Simulation summary

According to r²SCAN, Rb3PuF6 [C2] has a nearest-neighbour Pu–F distance of 2.27 angstrom and a nearest-neighbour Rb–F distance of 2.72 angstrom.

At the r²SCAN level, BaCa2Ga2 [C2/m] shows a NN Ga–Ga separation of 2.66 angstrom, a nearest-neighbour Ca–Ga distance of 3.06 angstrom and a nearest-neighbour Ba–Ga distance of 3.64 angstrom.

At the r²SCAN level, CaYMg2 [P4/mmm] shows a nearest-neighbour Ca–Mg distance of 3.36 angstrom and a nearest-neighbour Y–Mg distance of 3.36 angstrom.

At the r²SCAN level, KHf4CN4 [R-3m] shows a nearest-neighbour Hf–N distance of 2.11 angstrom, a nearest-neighbour Hf–C distance of 2.28 angstrom and a nearest-neighbour K–N distance of 2.84 angstrom.

At the r2SCAN+rVV10 level, RbNa2AgBr4 [Cmcm] shows a nearest-neighbour Ag–Br distance of 2.65 angstrom, a nearest-neighbour Na–Br distance of 2.92 angstrom and a nearest-neighbour Rb–Br distance of 3.35 angstrom.

According to r²SCAN, Ba2Sr2Mg3 [R-3m] has a nearest-neighbour Sr–Mg distance of 3.63 angstrom and a nearest-neighbour Ba–Mg distance of 3.67 angstrom.

At the r²SCAN level, Ca3GeS4 [Pmm2] shows a nearest-neighbour Ge–S distance of 2.52 angstrom and a nearest-neighbour Ca–S distance of 2.82 angstrom.

At the r²SCAN level, MoMnP [P21/m] shows a nearest-neighbour Mn–P distance of 2.29 angstrom and a nearest-neighbour Mo–P distance of 2.44 angstrom.

According to r²SCAN, PtSO4 [P42/m] has a nearest-neighbour S–O distance of 1.49 angstrom and a nearest-neighbour Pt–O distance of 2.02 angstrom.

At the r²SCAN level, K3NaMg2F9 [P-3m1] shows a nearest-neighbour Mg–F distance of 1.96 angstrom, a nearest-neighbour Na–F distance of 2.19 angstrom and a nearest-neighbour K–F distance of 2.87 angstrom.

At the r²SCAN level, Rb3La3PuO8 [R-3m] shows a nearest-neighbour Pu–O distance of 2.26 angstrom, a nearest-neighbour La–O distance of 2.43 angstrom and a nearest-neighbour Rb–O distance of 3.00 angstrom.

At the r2SCAN+U+rVV10 level, Ba2CoCl6 [P21/c] shows a nearest-neighbour Co–Cl distance of 2.36 angstrom and a nearest-neighbour Ba–Cl distance of 3.10 angstrom.

According to r²SCAN, ZrTi5Pd6 [Cmmm] has a NN Ti–Ti separation of 2.72 angstrom, a nearest-neighbour Ti–Pd distance of 2.75 angstrom and a nearest-neighbour Zr–Pd distance of 2.84 angstrom.

According to r²SCAN, Hf2TaMn3 [P63/mmc] has a NN Mn–Mn separation of 2.51 angstrom, a nearest-neighbour Ta–Mn distance of 2.66 angstrom and a nearest-neighbour Hf–Mn distance of 3.03 angstrom.

At the r²SCAN level, Li2RhPtCd2In2 [P-4m2] shows a nearest-neighbour Li–In distance of 2.78 angstrom, a nearest-neighbour Rh–In distance of 2.78 angstrom, a nearest-neighbour Li–Cd distance of 2.79 angstrom and a nearest-neighbour Pt–Cd distance of 2.82 angstrom.

At the r²SCAN level, Ac2ScInS6 [P21/c] shows a nearest-neighbour Sc–S distance of 2.54 angstrom, a nearest-neighbour In–S distance of 2.58 angstrom and a nearest-neighbour Ac–S distance of 2.98 angstrom.

At the r2SCAN+rVV10 level, K4NiP2S8 [P-1] shows a nearest-neighbour P–S distance of 2.01 angstrom, a nearest-neighbour Ni–S distance of 2.21 angstrom and a nearest-neighbour K–S distance of 3.09 angstrom.

According to r2SCAN+rVV10, C10H9BrN4S [P-1] has a nearest-neighbour H–N distance of 1.03 angstrom, a nearest-neighbour C–H distance of 1.08 angstrom, a nearest-neighbour C–N distance of 1.28 angstrom, a NN N–N separation of 1.36 angstrom, a NN C–C separation of 1.38 angstrom and a nearest-neighbour C–S distance of 1.68 angstrom.

According to r²SCAN, Ta2AlC [R3m] has a nearest-neighbour Ta–C distance of 2.17 angstrom and a nearest-neighbour Ta–Al distance of 2.84 angstrom.

According to r²SCAN, Cs3RbOs2O8 [P-3m1] has a nearest-neighbour Os–O distance of 1.77 angstrom, a nearest-neighbour Rb–O distance of 2.78 angstrom and a nearest-neighbour Cs–O distance of 2.88 angstrom.

According to r²SCAN, BaSrAuGa [Amm2] has a nearest-neighbour Au–Ga distance of 2.61 angstrom, a nearest-neighbour Sr–Au distance of 3.28 angstrom and a nearest-neighbour Ba–Ga distance of 3.36 angstrom.

At the r²SCAN level, Li2CeThSe4 [P2/m] shows a nearest-neighbour Li–Se distance of 2.84 angstrom, a nearest-neighbour Th–Se distance of 2.93 angstrom and a nearest-neighbour Ce–Se distance of 2.99 angstrom.

At the r2SCAN+U+rVV10 level, KSrCoBr5 [C2/c] shows a nearest-neighbour Co–Br distance of 2.42 angstrom, a nearest-neighbour Sr–Br distance of 2.91 angstrom and a nearest-neighbour K–Br distance of 3.17 angstrom.

At the r²SCAN level, Ru2HfSi [Cmcm] shows a nearest-neighbour Ru–Si distance of 2.43 angstrom and a nearest-neighbour Hf–Si distance of 2.80 angstrom.

According to r²SCAN, HfFeIrGa [F-43m] has a nearest-neighbour Fe–Ga distance of 2.67 angstrom, a nearest-neighbour Hf–Fe distance of 2.67 angstrom and a nearest-neighbour Hf–Ir distance of 2.67 angstrom.

At the r²SCAN level, Pd2PtAg [R-3m] shows a NN Ag–Ag separation of 2.78 angstrom, a NN Pd–Pd separation of 2.78 angstrom and a NN Pt–Pt separation of 2.78 angstrom.

At the r²SCAN level, Hf2TaSi2 [P4/mbm] shows a NN Si–Si separation of 2.41 angstrom, a nearest-neighbour Hf–Si distance of 2.66 angstrom and a nearest-neighbour Ta–Si distance of 2.68 angstrom.

According to r²SCAN, Sc2AgIn [Fm-3m] has a nearest-neighbour Sc–Ag distance of 3.02 angstrom and a nearest-neighbour Sc–In distance of 3.02 angstrom.

According to r²SCAN, ScHf2Zr4 [R-3m] has a nearest-neighbour Hf–Zr distance of 3.13 angstrom and a NN Sc–Sc separation of 3.23 angstrom.

According to r2SCAN+U, Cs4LiPu3O12 [I4/m] has a nearest-neighbour Pu–O distance of 1.84 angstrom, a nearest-neighbour Li–O distance of 2.50 angstrom and a nearest-neighbour Cs–O distance of 3.11 angstrom.

According to r²SCAN, Zn2MnWN4 [I-42m] has a nearest-neighbour W–N distance of 1.87 angstrom, a nearest-neighbour Zn–N distance of 2.03 angstrom and a nearest-neighbour Mn–N distance of 2.08 angstrom.

According to r²SCAN, Nb3V3N [Fd-3m] has a nearest-neighbour Nb–N distance of 2.19 angstrom and a NN V–V separation of 2.51 angstrom.